{"compound": "SiGe", "space_group": "P63mc", "method": "DFT-LDA", "volume [Å³ per atom]": 21.1}
{"compound": "HfTiVN3", "space_group": "P3m1", "system": "-0.8% biaxial strain in the (11-20) plane", "method": "GGA-PBE", "remark": "doubtful", "lattice constant a [Å]": 3.061, "lattice constant c [Å]": 7.316, "density [g/cm³]": 8.870, "mean distance to the nearest neighbour [Å]": 2.123, "shortest distance from V to its first shell of neighbours [Å]": 2.088, "longest distance from V to its first shell of neighbours [Å]": 2.134}
{"compound": "water (H2O)", "space_group": "P4_2nm", "method": "r2SCAN+D3(BJ)", "hole mass (harmonic mean over directions) [m_e]": 2.288}
{"compound": "Ga4Br7", "space_group": "R-3m", "system": "+0.75% biaxial strain in the (0001) plane", "method": "PET-MAD-S 1.6 (machine-learned potential)", "volume [Å³ per atom]": 32.7}
{"compound": "Zn2SnGeN4", "space_group": "Pc", "system": "+1% uniaxial strain along [100]", "method": "GGA-PBEsol", "lattice constant a [Å]": 5.388, "lattice constant b [Å]": 6.566, "lattice constant c [Å]": 5.618, "density [g/cm³]": 6.319, "mean distance to the nearest neighbour [Å]": 1.949, "shortest distance from Ge to its first shell of neighbours [Å]": 1.869}
{"compound": "ScAl2GaO6", "space_group": "R3", "method": "MACE-MPA-0 (machine-learned potential)", "lowest optical phonon at the zone centre (negative if imaginary) [cm⁻¹]": 182.8}
{"compound": "Ta2TiMoS8", "space_group": "Pmm2", "system": "+0.5% biaxial strain in the (010) plane", "method": "optB88-vdW", "density of states within about 0.4 eV of the Fermi level [states/eV per atom]": 0.632, "energy relative to the unstrained cell [meV/atom]": 0.815, "mean in-plane stress, positive in tension [GPa]": 1.184}
{"compound": "InGaSe2", "space_group": "R3m", "system": "+2% biaxial strain in the (0001) plane", "method": "PBE+D3(BJ)", "strain normal to the (0001) plane [%]": -1.495}
{"compound": "Pb5Hf4ZrO15", "space_group": "Cmm2", "system": "+1% biaxial strain in the (001) plane", "method": "GGA-PBE", "longest distance from Zr to its first shell of neighbours [Å]": 2.222, "strain normal to the (001) plane [%]": -0.939}
{"compound": "CaPbTi2O6", "space_group": "Imm2", "method": "GGA-PBE", "volume [Å³ per atom]": 12.2}
{"compound": "Cs2CdSeSO6", "space_group": "R3m", "method": "r²SCAN", "lattice constant a [Å]": 5.760, "lattice constant c [Å]": 21.02, "density [g/cm³]": 4.826, "mean distance to the nearest neighbour [Å]": 1.968, "shortest distance from S to its first shell of neighbours [Å]": 1.542, "longest distance from S to its first shell of neighbours [Å]": 1.542}
{"compound": "GeSi2", "space_group": "Cm", "method": "GFN1-xTB (tight binding)", "volume [Å³ per atom]": 22.8}